Simulation summary

- fct iron platinum, isolated V solute atom: r2SCAN (remark: it replaces Fe) solution enthalpy at the solid solubility limit -0.04 eV, volume difference relative to the pure host 0.8 Å³ per solute atom, impurity magnetic moment -1.8 μ_B